Mo (bcc) sigma-5 (210)[001] symmetric tilt boundary containing Au, 1 solute atom per 0.89 nm² / DFT (PBEsol) (remark: only its sign in r2SCAN was checked against measurements) / change in Griffith work of interfacial separation per solute atom (Rice-Wang, negative if embrittling), solute kept at the site where cleavage finds it -0.27 eV
Cu substituting for Mo at the coincidence interface of tetragonal MoSi2(110) with Ta-terminated WC-type TaN(0001), one solute atom per 0.71 nm², matched at 4:9 surface cells, rotated by 0.1°, TaN strained by 2.8% and 2.5% / RPBE (remark: the same calculation in r2SCAN missed its lab check; an idealized interface, with no sites tried inside the TaN; the conductor would break within itself first) / Rice-Wang strengthening energy per solute atom (positive = strengthening, negative = embrittling), solute remaining on the MoSi2 surface -0.58 eV
Cu (fcc) sigma-9 (114)[1-10] symmetric tilt boundary containing H, 1 solute atom per 1.08 nm² / DFT (PBEsol) (remark: only its sign in r2SCAN was checked against measurements) / Rice-Wang change in cleavage work per impurity atom (negative when embrittling), impurity at its minimum-energy site on either cleaved surface -0.56 eV
Sc at the coincidence interface of Mo(110) with Ru(0001), one solute atom per 1.05 nm², matched at 15:16 surface cells, rotated by 24.7°, Ru strained by 3% and 0.9% / RPBE (remark: the same calculation in r2SCAN missed its lab check; an idealized interface, with no sites tried inside the Ru) / Rice-Wang embrittlement energy per solute atom, signed negative for embrittlers and positive for cohesion enhancers, solute ending up on the Ru fracture surface -0.78 eV
W (bcc) sigma-5 (310)[001] symmetric tilt boundary containing O, 1 solute atom per 0.79 nm² / RPBE (remark: only its sign in r2SCAN was checked against measurements) / Rice-Wang change in cleavage work per impurity atom (negative when embrittling), impurity at its minimum-energy site on either cleaved surface -2.86 eV
Ge at the Σ13 symmetric tilt grain boundary of hcp Ru with boundary plane (31-40) and tilt axis [0001], 1 solute atom per 0.83 nm² / DFT (r2SCAN) (remark: only its sign was checked against measurements; the host has moments that may be an artifact) / Rice-Wang change in cleavage work per impurity atom (negative when embrittling), impurity at its minimum-energy site on either cleaved surface -1.13 eV / work of separation with solute minus that without, per area (solute at the most stable site of either fracture surface) -0.22 J m⁻²
Ir (fcc) sigma-9 (114)[1-10] symmetric tilt boundary containing Ta, 1 solute atom per 1.25 nm² / DFT (PBEsol) (remark: only its sign in r2SCAN was checked against measurements; the parted cell's thin grains changed as it relaxed) / Rice-Wang change in cleavage work per impurity atom (negative when embrittling), impurity at its minimum-energy site on either cleaved surface 0.22 eV
Hf-doped Σ3 (112)[1-10] symmetric tilt grain boundary of fcc Rh, 1 solute atom per 0.71 nm² / RPBE (remark: only its sign in r2SCAN was checked against measurements) / change in Griffith work of interfacial separation per solute atom (Rice-Wang, negative if embrittling), solute kept at the site where cleavage finds it 0.08 eV
Ti substituting for Ni at the coincidence interface of NiAl(110) with Ta-terminated WC-type TaN(0001), area per solute 1.51 nm², supercell with 13:20 surface cells, rotation angle 16.1°, in-plane strains in TaN of 1.5% and -0.6% / DFT (PBEsol) (remark: the same calculation in r2SCAN missed its lab check; an idealized interface, with no sites tried inside the TaN; the conductor would break within itself first) / Rice-Wang strengthening energy per solute atom (positive = strengthening, negative = embrittling), solute remaining on the NiAl surface 0.24 eV
C54 TiSi2 with Zn substituted on Ti sites at the (113) twin boundary, 1 solute atom per 0.72 nm², axes chosen with a < b < c / DFT (r2SCAN) (remark: not checked against measurements; the fracture surfaces are metastable) / change in Griffith work of interfacial separation per solute atom (Rice-Wang, negative if embrittling), solute kept at the site where cleavage finds it -0.55 eV / segregation-induced change in ideal work of fracture per unit area, solute staying at its as-cleaved site -0.12 J m⁻² / free surface segregation energy E_seg (bulk TiSi2 substitutional reference, solute not moved from its as-cleaved site, exothermic negative) -2.28 eV
Sb at the Cu/TiN coincidence phase boundary with (111) planes facing each other and N-terminated TiN, area per solute 0.66 nm², supercell with 4:3 surface cells, rotation angle 30°, in-plane strains in TiN of -2.4% and -2.4% / DFT (PBEsol) (remark: the same calculation in r2SCAN missed its lab check; an idealized interface, with no sites tried inside the TiN) / Rice-Wang strengthening energy per solute atom (positive = strengthening, negative = embrittling), solute remaining on the TiN surface -2.48 eV
In substituted for Al at the (211) twin boundary of θ-phase CuAl2, 1 solute atom per 0.74 nm² / DFT (r2SCAN) (remark: not checked against measurements) / Rice-Wang change in cleavage work per impurity atom (negative when embrittling), impurity at its minimum-energy site on either cleaved surface -0.63 eV / work of separation with solute minus that without, per area (solute at the most stable site of either fracture surface) -0.14 J m⁻² / fracture-surface segregation energy, lowest over the sites of both surfaces, relative to substitutional solute in bulk CuAl2 (negative = attractive) -0.84 eV
Ti substituting for Al at the coincidence interface of Al3Sc(111) with two sheets of graphene, one solute atom per 0.87 nm², matched at 3:16 surface cells, rotated by 30°, graphene strained by 1.8% and 1.8% / r2SCAN+rVV10 (remark: the same calculation in r2SCAN missed its lab check; an idealized interface, with no sites tried inside the graphene) / Rice-Wang strengthening energy per solute atom (positive = strengthening, negative = embrittling), solute remaining on the Al3Sc surface 0.03 eV / solute-induced change in the work of separation per unit area, with the solute left on the Al3Sc fracture surface 0.01 J m⁻²